Simulation summary

AgTi3Se6 in R-3
functional: r2SCAN meta-GGA
wavelength (dip in reflectance): 520 nm
reflectance (dip in reflectance): 27 %

HfTa5Nb4 in P4/mmm
functional: r2SCAN meta-GGA
wavelength (dip in reflectance): 540 nm
reflectance (dip in reflectance): 43 %

tetragonal Ti$_{5}$Fe$_{4}$In in P4/mmm, #123
functional: r2SCAN meta-GGA
wavelength (dip in reflectance): 440 nm
reflectance (dip in reflectance): 47 %

monoclinic Ba$_{3}$Mg$_{2}$In$_{4}$ in C2/m, #12
functional: r2SCAN meta-GGA
wavelength (dip in reflectance): 500 nm
reflectance (dip in reflectance): 48 %

tetragonal BaAg$_{2}$GaTe$_{4}$ in I$\bar{4}$2m, #121
functional: r2SCAN+rVV10
wavelength (dip in reflectance): 420 nm
reflectance (dip in reflectance): 30 %

cubic Ac$_{2}$TlIn in Fm$\bar{3}$m, #225
functional: r2SCAN meta-GGA
wavelength (dip in reflectance): 510 nm
reflectance (dip in reflectance): 63 %

tetragonal Ba$_{2}$Pt$_{4}$CuGe$_{3}$ in P$\bar{4}$m2, #115
functional: r2SCAN meta-GGA
wavelength (dip in reflectance): 580 nm
reflectance (dip in reflectance): 46 %

tetragonal BaRhCuSb$_{2}$ in P4/nmm, #129
functional: r2SCAN meta-GGA
wavelength (dip in reflectance): 500 nm
reflectance (dip in reflectance): 26 %